First-principles data

Zr2Se2S in Immm
functional: r²SCAN
λ at the reflectance dip: 460 nm
dip reflectivity R_dip: 25 %

SnAl2Pd7 in I4/mmm
functional: r²SCAN
Pd 4d PDOS at EF (states/eV/Pd atom): 0.15
Al 3p PDOS at EF (states/eV/Al atom): 0.25
Sn 5s PDOS at EF (states/eV/Sn atom): 0.064
Sn 5p PDOS at EF (states/eV/Sn atom): 0.39

CrLaF6 in Fm-3m
functional: HSE06
calculated direct band gap: 6.01 eV

Ga3Ni2Ba in Cmcm
functional: r²SCAN
average interband ε₂ between 800 and 2500 nm: 37

C22H24N4O8 in P-1
functional: HSE06
calculated Eg: 2.45 eV

Zn2Ag7Sr3 in R-3m
functional: r²SCAN
ΔHf: -0.21 eV per atom

Cs3TaCl7 in P4/mbm
functional: r2SCAN+rVV10
ΔHf: -2.06 eV per atom

Ga4Ti2Tb in I4/mmm
functional: r²SCAN
per-atom electron population of the occupied Tb(5d) states: 2.3
occupied Tb 5d band center relative to the Fermi level: -2.30 eV
per-atom electron population of the occupied Ti(3d) states: 2.9
occupied Ti 3d band center relative to the Fermi level: -1.49 eV
per-atom electron population of the occupied Ga(4s) states: 1.1
occupied Ga 4s band center relative to the Fermi level: -6.76 eV